When the reaction CH2C(O)CHCCHC* + O* → CHC(O)CHCCHC* + OH* on Ru(0001) is calculated with rev-vdW-DF2 (remark: not checked against measurements), the reaction energy with each species adsorbed separately is 0.97 eV. When rock salt AlN with Y on 33.3% of the cation sites (stress-free, one quasi-random Al32Y16N48 cell) is calculated with r²SCAN+rVV10, the volume per cation is 22.14 Å^3. When the reaction of H3O⁺(aq) with the SiO2 model cluster Si(OSiH3)F2-OSiH3 that hydrolyzes the Si–O bond (3 further explicit waters, etchant at 1 mol/L, associative path) is calculated with ωB97M-V/SMD//B3LYP-D4 (remark: this method missed its lab check; probably too high, as the hydronium must stay beside the bond), the relative electronic energy of the pre-reactive complex (separated reactants set to zero) is -27.0 kJ mol⁻¹, the electronic energy of the first transition state (Si-O bond formation) relative to the separated reactants is -6.8 kJ mol⁻¹, the electronic energy ΔE of the first intermediate (an adduct) with the separated reactants as zero is -13.3 kJ mol⁻¹, the electronic energy of TS2 (H transfer) relative to the separated reactants is 10.2 kJ mol⁻¹, the ΔEel(separated reactants → adduct IM2) is 5.3 kJ mol⁻¹ and the electronic energy change from the isolated reactants to intermediate 3 (adduct) is 5.6 kJ mol⁻¹. We ran B2GP-PLYP-D3(BJ)//ωB97X-D3(BJ) on the gas-phase ion-pair formation e⁻ + GaCl2(Me-amd) → GaCl2⁻ + Me-amd⁺ (rearranged) + e⁻ (Me-amd: N,N'-dimethylacetamidinato) (remark: not checked against measurements) and found that its thermochemical threshold at 0 K is 9.40 eV.